Computed values

| compound | symmetry | system | functional | remark | result | measured |
|---|---|---|---|---|---|---|
| AlB5N6 | C2 | (100) facet, t_film = 7.9 Å | DFT-PBEsol | - | E_surf 2.4 J/m² | - |
| TiMoS4 | P-6m2 | Nb(Ti), doped with 11.1% niobium | r2SCAN+D3(BJ) | - | density of states N(E) averaged over approximately EF ± 0.4 eV 0.270 states/eV per atom | - |
| NbMoO4 | I-4m2 | (100) facet, t_film = 4.0 Å | DFT-r2SCAN | - | E_surf 1.1 J/m² | - |
| SnBiSbTe4 | - | neutral Te(Sb) in a sheet, calculated in a cell of 28 atoms | DFT-HSE06 | doubtful: a hybrid seldom loses a moment, so this one has probably kept a false state from its start | calculated largest energy gap near the Fermi level 0.394 eV; calculated occupied-unoccupied gap 0.000 eV; total magnetization of the cell 0.000 μB; largest on-site spin moment 0.000 μB | - |
| Sc5Ru4In | P4/mmm | (110) facet, t_film = 9.1 Å | DFT-HSE06 | - | density of states N(E) averaged over approximately EF ± 0.2 eV 0.487 states/eV per atom | - |
| Cu2In | Cmcm | (001) facet, t_film = 10.7 Å | DFT-HSE06 | - | density of states N(E) averaged over approximately EF ± 0.2 eV 0.266 states/eV per atom | - |
| Co2Ni | I4/mmm | (110) facet, t_film = 8.6 Å | AM05 | - | work function Φ 4.5 eV | - |
| IrCo3Ag3Cu | P-4m2 | - | DFT-r2SCAN | - | density of states N(E) averaged over approximately EF ± 0.4 eV 0.682 states/eV per atom; spin polarisation near the Fermi level -61.72 %; largest on-site spin moment 2.094 μB | - |
| InGa2BAs4 | R3m | (11-20) surface, 3.9 Å film | r2SCAN+D3(BJ) | - | IP 5.5 eV | - |
| wurtzstannite copper zinc silicon selenide | - | As(Cu), site fraction 1/8 | DD-r2SCANH | - | calculated largest energy gap near the Fermi level 1.596 eV; calculated occupied-unoccupied gap 1.596 eV | undoped Cu2ZnSiSe4 (wurtz-stannite, Pmn21): band gap 2.2 eV (300 K, indirect) |
| In2GaSe3 | C2/m | neutral V(Ga), 36-atom supercell, referenced to the pure elements | HSE06+D3(BJ) | doubtful: it includes the strain energy of another functional's geometry | ΔEf 3.7 eV | - |
| PdSnS4 | P-1 | - | r2SCAN+D3(BJ) | - | bulk elastic modulus 46 GPa | - |
| WMo3P6As2 | Cm | - | SOGGA | - | density of states N(E) averaged over approximately EF ± 0.4 eV 0.203 states/eV per atom | - |
| Y2CN2O2 | P63/mmc | neutral V(C), calculated in a cell of 42 atoms | DFT-HSE06 | - | calculated largest energy gap near the Fermi level 2.782 eV; calculated occupied-unoccupied gap 2.302 eV; total magnetization of the cell 2 μB; largest on-site spin moment 0.399 μB | - |
| NbCoGe | P63mc | (11-20) surface, 8.0 Å film | MACE-MPA-0 (machine-learned potential) | - | E_surf 2.2 J/m² | - |
| HgZn4Te5 | I-4m2 | (100) facet, t_film = 4.4 Å | DFT-r2SCAN | - | E_surf 0.2 J/m² | - |